Within ωB97M-V//PBE0-D3(BJ), the gas-phase reaction SiCl3N(C(CH3)(NCH(CH3)2))(CH(CH3)2) → CH3CH(CH3)NC(CH3)NC(CH3)CH3 + SiHCl3 (remark: not checked against measurements) is found to have a Δ_rH(298 K) of 170.5 kJ/mol. the ligand-exchange pathway from SiHCl₃ + Al(CH₃)₃ to SiCl₃CH₃ + AlH(CH₃)₂ in the gas phase was studied in ωB97M-V//ωB97X-D3(BJ) (remark: not checked against measurements), where its Δ_rH(298 K) equals -19.8 kJ/mol, its Gibbs free energy of the products relative to the reactants at 100 °C and 1 bar equals -19.7 kJ/mol, its Gibbs free energy of the products relative to the reactants at 200 °C and 1 bar equals -20.1 kJ/mol, its Gibbs free energy of the products relative to the reactants at 300 °C and 1 bar equals -20.6 kJ/mol and its Gibbs free energy of the products relative to the reactants at 400 °C and 1 bar equals -21.1 kJ/mol. Within ωB97M-V//ωB97X-D3(BJ), the gas-phase abstraction WH2Cp2 + H → WHCp2 + H2 (remark: this method missed its lab check on transition metals' reaction enthalpies; strong spin-orbit coupling is left out) is found to have a Δ_rH(298 K) of -128.4 kJ/mol, a Gibbs free energy of the products relative to the reactants at 100 °C and 1 bar of -138.0 kJ/mol, a Gibbs free energy of the products relative to the reactants at 200 °C and 1 bar of -140.4 kJ/mol, a Gibbs free energy of the products relative to the reactants at 300 °C and 1 bar of -142.8 kJ/mol and a Gibbs free energy of the products relative to the reactants at 400 °C and 1 bar of -145.1 kJ/mol. the gas-phase reaction Zr(N(CH3)2)3Cp → ZrH(N(CH3)2)2Cp + CH3NCH2 was studied in optB88-vdW//PBE0-D3(BJ) (remark: not checked against measurements), where its Δ_rH(298 K) equals 175.8 kJ/mol. Within r2SCAN-D4//PBE0-D3(BJ), the gas-phase reaction La(OiPr)3 + NH3 → La(NH2)(OiPr)2 + iPrOH (remark: not checked against measurements) is found to have a ΔH_rxn at 298 K of 91.6 kJ/mol. the gas-phase abstraction Ru(cymene)(tmm) + OH → Ru(cyclo[C(CH(CH3)2)CHCHC(CH2)CHCH])(tmm) + H2O (cymene: p-cymene, tmm: trimethylenemethane) was studied in PBE0-D3(BJ)//ωB97X-D3(BJ) (remark: the same calculation in ωB97M-V missed its lab check on transition metals' reaction enthalpies), where its Δ_rH(298 K) equals -111.7 kJ/mol. Within ωB97M-V//PBE0-D3(BJ), the gas-phase reaction CH3CH2CHCH2 → CH2CHCH2 + CH3 is found to have a Δ_rH(298 K) of 314.6 kJ/mol. the gas-phase reaction Hf(N(CH3)2)3Cp → Hf(N(CH3)2)2(CH3N)Cp + CH3 was studied in r2SCAN-D4//PBE0-D3(BJ) (remark: not checked against measurements), where its Δ_rH(298 K) equals 290.7 kJ/mol. Within ωB97M(2)//PBE0-D3(BJ), the gas-phase reaction MoO2I → MoO2 + I (remark: not checked against measurements) is found to have a Δ_rH(298 K) of 321.4 kJ/mol. Within ωB97M(2)//PBE0-D3(BJ), the gas-phase reaction NiCp2 + HF → NiCpF + CpH (remark: not checked against measurements) is found to have a ΔH_rxn at 298 K of 93.1 kJ/mol. Within ωB97M-V//PBE0-D3(BJ), the gas-phase reaction MoBr5 + NH3 → MoBr4(NH2) + HBr (remark: not checked against measurements) is found to have a ΔH_rxn at 298 K of -7.1 kJ/mol, a reaction Gibbs free energy at 298 K and 1 bar of -5 kJ/mol, a reaction Gibbs free energy at 500 K and 1 bar of -4 kJ/mol and a reaction Gibbs free energy at 700 K and 1 bar of -4 kJ/mol. the gas-phase oxidative addition Pt(CH3)2(CO) + NH3 → PtH(CH3)2(NH2)(CO) was studied in PW6B95-D3(BJ)//ωB97X-D3(BJ) (remark: the same calculation in ωB97M-V missed its lab check on transition metals' reaction enthalpies; a species has a lower, rearranged form), where its Δ_rH(298 K) equals 58.7 kJ/mol. Within ωB97M-V//PBE0-D3(BJ), the gas-phase reaction RuBr3 + SiH4 → RuHBr2 + SiH3Br (remark: not checked against measurements) is found to have a ΔH_rxn at 298 K of -46.6 kJ/mol, a reaction Gibbs free energy at 298 K and 1 bar of -51 kJ/mol, a reaction Gibbs free energy at 500 K and 1 bar of -55 kJ/mol and a reaction Gibbs free energy at 700 K and 1 bar of -60 kJ/mol. the gas-phase reaction AlH(CH3)2 → AlH(CH3) + CH3 was studied in ωB97M-V//PBE0-D3(BJ) (remark: not checked against measurements), where its Δ_rH(298 K) equals 355.8 kJ/mol. the ligand-exchange pathway from TiBr₄ + Al(CH₃)₃ to Ti(CH₃)Br₃ + Al(CH₃)₂Br in the gas phase was studied in PBE0-D3(BJ)//ωB97X-D3(BJ) (remark: not checked against measurements), where its Δ_rH(298 K) equals -12.7 kJ/mol. Within RPBE//PBE0-D3(BJ), the gas-phase reaction CoF2 → CoF + F is found to have a Δ_rH(298 K) of 503.0 kJ/mol. the gas-phase reaction Al(EtCp)(CH3)2 → Al(EtCp) + C2H6 was studied in r2SCAN+rVV10//PBE0-D3(BJ) (remark: not checked against measurements), where its Δ_rH(298 K) equals 69.2 kJ/mol. the gas-phase reaction cyclo[C(CH2CH3)CH2CH2CH2CH2CH] → cyclo[C(CH2)CH2CH2CH2CH2CH] + CH3 was studied in ωB97M-V//PBE0-D3(BJ), where its Δ_rH(298 K) equals 317.3 kJ/mol. Within PBE0-D3(BJ)//ωB97X-D3(BJ), the gas-phase silylation Ni(CH2CHCH2)Cp + SiH2Cl2 → Ni(SiHCl2)Cp + CH3CHCH2 (remark: not checked against measurements; a ground state's spin is unsure) is found to have a Δ_rH(298 K) of 41.0 kJ/mol. Within PBE0-D3(BJ)//ωB97X-D3(BJ), the gas-phase reaction Hf(N(CH3)2)3Cp + cyclo[NHSiH2NHSiH2] → Hf(cyclo[NSiH2NHSiH2])(N(CH3)2)3 + CpH (second reactant: a molecular model of a silazane ring of two Si; surface modeled: silicon nitride) (remark: not checked against measurements; a structure keeps a stray imaginary mode) is found to have a Δ_rH(298 K) of 44.7 kJ/mol. Within rev-vdW-DF2//PBE0-D3(BJ), the gas-phase reaction SiF2(CH3)2 → SiF2CH3 + CH3 is found to have a Δ_rH(298 K) of 387.1 kJ/mol. Within r2SCAN-D4//PBE0-D3(BJ), the gas-phase reaction RhI3 + SiH4 → RhHI2 + SiH3I (remark: not checked against measurements; a ground state's spin is unsure) is found to have a ΔH_rxn at 298 K of -2.7 kJ/mol. Within ωB97M(2)//PBE0-D3(BJ), the gas-phase reaction SiBrCl3 → SiCl3 + Br is found to have a Δ_rH(298 K) of 385.8 kJ/mol. the gas-phase reaction ZnCl(O2CH) → ZnHCl + CO2 was studied in ωB97M-V//PBE0-D3(BJ) (remark: not checked against measurements), where its ΔH_rxn at 298 K equals 49.3 kJ/mol, its reaction Gibbs free energy at 298 K and 1 bar equals 10 kJ/mol, its reaction Gibbs free energy at 500 K and 1 bar equals -18 kJ/mol and its reaction Gibbs free energy at 700 K and 1 bar equals -46 kJ/mol. Within r2SCAN-D4//ωB97X-D3(BJ), the gas-phase reaction H2O + cyclo[CH2SiH2CH2SiH2] → CH3SiH2CH2SiH2OH (second reactant: a molecular model of a carbosilane ring of two Si; surface modeled: a low-k organosilicate) (remark: not checked against measurements) is found to have a Δ_rH(298 K) of -175.4 kJ/mol. Within optB88-vdW//PBE0-D3(BJ), the gas-phase reaction Al(CH3)2Cp → AlCp + C2H6 (remark: not checked against measurements) is found to have a Δ_rH(298 K) of 42.1 kJ/mol. Within r2SCAN-D4//ωB97X-D3(BJ), the gas-phase abstraction Ru(C2H5)Cp(CO)2 + CH3 → Ru(C2H4)Cp(CO)2 + CH4 (remark: the same calculation in ωB97M-V missed its lab check on transition metals' reaction enthalpies) is found to have a Δ_rH(298 K) of -60.5 kJ/mol. the ligand-exchange pathway from NbF₅ + SiH₂Cl₂ to NbClF₄ + SiH₂ClF in the gas phase was studied in ωB97M-V//ωB97X-D3(BJ) (remark: not checked against measurements), where its Δ_rH(298 K) equals -13.1 kJ/mol, its Gibbs free energy of the products relative to the reactants at 100 °C and 1 bar equals -17.8 kJ/mol, its Gibbs free energy of the products relative to the reactants at 200 °C and 1 bar equals -19.0 kJ/mol, its Gibbs free energy of the products relative to the reactants at 300 °C and 1 bar equals -20.0 kJ/mol and its Gibbs free energy of the products relative to the reactants at 400 °C and 1 bar equals -21.1 kJ/mol. the gas-phase reaction BiEt3 → BiHEt2 + C2H4 was studied in PBE0-D3(BJ) (remark: not checked against measurements), where its ΔH_rxn at 298 K equals 117.2 kJ/mol and its ΔrS(298 K, 1 bar) equals 162 J/(mol K). the gas-phase reaction AlH2(acac) → AlH(acac) + H (acac: acetylacetonate) was studied in r2SCAN-D4//PBE0-D3(BJ) (remark: not checked against measurements), where its Δ_rH(298 K) equals 333.6 kJ/mol. Within ωB97M-V//ωB97X-D3(BJ), the gas-phase oxidative-addition pathway from Co(CO)₂(NO) + HI to CoHI(CO)₂(NO) (remark: this method missed its lab check on transition metals' reaction enthalpies; spin-contaminated; the path may end in a higher isomer of the product) is found to have a Δ_rH(298 K) of -60.5 kJ/mol, a Gibbs free energy of the products relative to the reactants at 100 °C and 1 bar of -2.1 kJ/mol, a Gibbs free energy of the products relative to the reactants at 200 °C and 1 bar of 14.1 kJ/mol, a Gibbs free energy of the products relative to the reactants at 300 °C and 1 bar of 30.3 kJ/mol and a Gibbs free energy of the products relative to the reactants at 400 °C and 1 bar of 46.5 kJ/mol. Within optB88-vdW//PBE0-D3(BJ), the gas-phase reaction Pt(MeCp)(CH3)3 → Pt(MeCp)(CH3) + C2H6 (remark: not checked against measurements; a ground state's spin is unsure) is found to have a Δ_rH(298 K) of 80.0 kJ/mol.